Computed values

## bare TiSi2 (001) substrate (C54 phase), Ti atom (bonded to 4 Br, and to 2 Si and 2 Ti of the surface) of intact adsorbed TiBr4, at a coverage of 0.64/nm²
PBEsol ΔSCF on r2SCAN+rVV10 geometries results
remark: its lab check passed, but had no case like this; the thin slab distorts; the surface is metastable, as it has a lower form; partly dissociated, with a bond stretched by over 18%; less sure for a transition metal in a compound
Ti 2p3/2 chemical shift referenced to the substrate's own Ti 2p3/2 line: 0.95 eV

## zinc-blende InP, H–vacancy defect pair (H_{i}–V_{In}), charge -1, spin 1/2, about Cs symmetry, nucleus: In with 4 P at 2.55 to 2.57 Å, 2.56 Å from the atom with the most spin
HSE06 hybrid DFT results
remark: the isotropic part lacks core polarization
Fermi contact hyperfine parameter a of ¹¹⁵In: -102 MHz
axial component of the ¹¹⁵In hyperfine tensor, (A∥ − a_iso)/2: -1.54 MHz

## free-standing HfO2 slab (parent phase: monoclinic P21/c, orientation: (110), cation layers: 8), adsorbate density 3 HCl/38 Å² on each face
r2SCAN+rVV10 results
remark: not checked against measurements; sensitive to the arrangement of H
absolute value of the vacuum-level discontinuity across the film: 0.01 eV

## interstitial H in amorphous In-Ta oxide (In:Ta = 5:1), mean over sites
HSE06 hybrid DFT results
remark: a learned potential made the glass; not checked against measurements; the RPA puts such levels lower in energy; single trapped electrons weren't searched, and may be lower in hybrids
energy below the CB edge at which the +1 and -1 charge states have equal formation energies (only the hydride counted for -1): -0.84 eV

## the reaction RhCl(PF3)2* → RhCl(PF3)* + PF3* on Rh(111) precovered with 15.9 Zn per nm², 1.57 nm² cell
RPBE//rev-vdW-DF2 results
remark: no saddle was found on the path
highest energy on the proposed pathway, relative to the vapour-phase reactant: -0.16 eV
peak energy shift ΔE_peak vs. the clean surface (proposed path, gas-referenced energies): 1.24 eV

## amorphous HfOF2, reaction HfH2* + 2 F* → Hf vacancy + HfH2F2(g) at a top Hf atom (originally bonded to 6 F), 1.39 nm² cell
rev-vdW-DF2//r2SCAN+rVV10 results
remark: not checked against measurements; one site of one small amorphous model
E_des(etch product): 2.53 eV

## interstitial O near the a-Al2O3/a-InGaZn4O7 interface, in a-InGaZn4O7, 6.7 Å from interface 1, bonded to 2 O when q = +2 and to 1 Ga + 1 In + 2 Zn when q = -2
r2SCAN meta-GGA results
remark: one site in one model; the glass itself may hold the carrier; the same calculation in HSE06 missed its lab check
(0/-2) charge transition level above the a-InGaZn4O7 VBM: 0.55 eV

## one H atom on a suspended h-BN monolayer with a V_B whose 3 rim atoms are O-substituted
r2SCAN+rVV10 results
remark: r2SCAN+rVV10 missed the one such barrier measured; the atom probably desorbs more easily than it passes
penetration barrier through the sheet from the landing site: 1.16 eV

## rutile GeO2 (P42/mnm), Nb on Ge's site, in its lowest form at each charge
r2SCAN meta-GGA results
remark: not checked against measurements
trap level E_t − E_v (0/1+): 2.11 eV
rate of change with pressure of E_T − E_V for the (+1/0) level: 5 meV/GPa
pressure coefficient of the (+1/0) transition level relative to the conduction band, as depth below the CBM: 46 meV/GPa

## AlCl2F* → AlClF* + Cl* on the Al-terminated Ni2Al3(10-11) surface
optB88-vdW//rev-vdW-DF2 results
remark: this method puts whole depositions too far uphill
energy of reaction with all species adsorbed separately: 0.16 eV

## unsupported (010) nanosheet comprising 6 cationic layers of orthorhombic Pca21-Hf0.5Zr0.5O2, polar axis: c, ordering: alternate Hf and Zr planes, adsorbate loading per face: 2 HF per 27 Å²
r2SCAN on r2SCAN+rVV10 geometries results
remark: not checked against measurements; the bare film is only metastable
E_ads per HF on the clean slab (negative if exothermic): -2.414 eV

## (101) surface of α-cristobalite SiO2 with a single-silanol density of 4.9 nm⁻², O atom (in C5CrO5; bonded to C) of the adsorbed product of the step Cr(CO)6 → Cr(CO)5* + CO, at a coverage of 0.61/nm²
r2SCAN ΔSCF on r2SCAN+rVV10 geometries results
remark: its lab check passed, but had no case like this; the product may have lower forms
BE(O 1s) relative to E_vac of the surface prior to adsorption (single-line experimental calibration): 538.25 eV
O 1s chemical shift referenced to the substrate's own O 1s line: 0.28 eV
initial-state term of ΔE_B(O 1s) relative to the substrate line: 0.81 eV
final-state contribution to the O 1s core-level shift relative to the substrate peak: -0.53 eV